Calculated properties

When CeTl4Se4 (space group C2/m, No. 12) is calculated with HSE06, the theoretical VBM–CBM gap is 1.16 eV.